First-principles data

r2SCAN+U gives CdCrO3 (P-1) an electron density-of-states effective mass of 3.9 m_0, an electron effective density of states (Nc) at 300 K of 1.9e+20 per cm³, an energy difference from the first conduction band to the next with the same spin of 0.14 eV, an exchange splitting between the conduction band minima of the two spin channels of 1.55 eV, an effective hole mass of 2.0 m_0 and a hole DOS mass mdh of 1.5 m_0.
DFT-r2SCAN gives monoclinic Al6ZnAg5 (C2/m) a bulk elastic modulus of 99 GPa.
r2SCAN+rVV10 shifted to the HSE06 gap gives orthorhombic Sn2Cs3Br3Cl4 (Immm) an a-axis refractive index at 589 nm of 2.20, an index of refraction along b at a wavelength of 589 nm of 2.61 and a n (E ∥ c, λ = 589 nm) of 2.15.
DFT-r2SCAN predicts that L12 Pd3Co has a mass density of 11 g/cm3.
DFT-r2SCAN gives hexagonal Ti3C2P (P6_3/mmc) a real permittivity ε′ at 633 nm of 7.5 and an imaginary permittivity ε″ at 633 nm of 27.
r2SCAN+rVV10 gives monoclinic Pu2MgCl6 (C2/m) a formation energy from the elements of -2.20 eV per atom.
DFT-r2SCAN predicts that monoclinic CsN3S2O4 (P2_1/c) has an electron band mass of 30.00 m_0.
DFT-r2SCAN predicts that agmantinite (SnMnAg2S4) has an electric field gradient (EFG) Vzz at silver nuclei of -3.66 ×10²¹ V/m², an electric field gradient asymmetry η at the silver nucleus of 0.72, an electric field gradient (EFG) Vzz at manganese nuclei of 1.22 ×10²¹ V/m², an electric field gradient asymmetry η at the manganese nucleus of 0.01, a magnitude of e²qQ/h at the Mn site of 9.74 MHz and a highest ν_NQR(Mn) of 2.92 MHz.
r2SCAN+U gives cubic PuMnBa2O6 (Fm-3m) a formation energy from the elements of -2.98 eV per atom.
r2SCAN+U+rVV10 gives MnF5 (Pnma) a site-resolved magnetic moment (Mn) of 1.81 μB.
r2SCAN+rVV10 predicts that monoclinic AlHgTlCl4 (C2/m) has a ⟨q_Bader⟩(Tl) of 0.78 e, a ⟨q_Bader⟩(Hg) of 0.06 e, a ⟨q_Bader⟩(Al) of 2.46 e and a ⟨q_Bader⟩(Cl) of -0.82 e.
r2SCAN+rVV10 predicts that HgSnSe (P3m1) has a (ρλ)_max (worst transport axis) of 114 ×10⁻¹⁶ Ω m².
r2SCAN+rVV10 predicts that monoclinic SnBi3S6 (P2_1/m) has a formation energy from the elements of -0.37 eV per atom.
DFT-r2SCAN predicts that monoclinic ScAgP2O7 (P2_1/c) has an energy separation between the two highest valence bands of 0.00 eV.
DFT-r2SCAN predicts that rhombohedral Rh9La2Ca (R-3m) has a g(EF) of 1.01 per eV per atom.
r2SCAN+rVV10 gives monoclinic Sr8Ge3N4 (Cc) a hull distance of 0.0 meV atom⁻¹, an atomisation energy per atom of 3.93 eV per atom and a mass density of 4.28 g/cm3.